Calculated properties

r2SCAN+rVV10 predicts that a free-standing (111) film of 3 cation layers cut from polar orthorhombic (Pca21) ZrO2 (polar axis c, with 4 H2O taken up on each face per 46 Å² cell) (remark: not checked against measurements) has an interlayer spacing between cation layers 1 and 2 (numbered from the positively polarized surface) of 2.999 Å and an interlayer spacing between cation layers 2 and 3 (numbered from the positively polarized surface) of 2.968 Å. r2SCAN+rVV10 predicts that an isolated slab with 2 metal-atom layers built from bulk P42/nmc Hf₀.₅Zr₀.₅O₂ in the (110) orientation (indexed with a = 3.6 Å, b = 3.6 Å, c = 5.2 Å, alternating Hf/Zr planes, unpassivated, symmetry imposed) (remark: not checked against measurements; keeps its phase only while its symmetry is held) has a cation interlayer distance d_1,2, counted from the surface and averaged over the two sides of the slab of 2.582 Å. r2SCAN+rVV10 predicts that a free-standing (010) film of 6 cation layers cut from antipolar orthorhombic (Pbca) HfO2 (indexed on a 10.0 × 5.2 × 5.0 Å cell, in-plane lattice relaxed, with areas as cut, bare) (remark: not checked against measurements) has a cation interlayer distance d_1,2, counted from the surface and averaged over the two sides of the slab of 2.486 Å, a cation interlayer distance d_2,3, counted from the surface and averaged over the two sides of the slab of 2.604 Å and a cation interlayer distance d_3,4, counted from the surface and averaged over the two sides of the slab of 2.598 Å.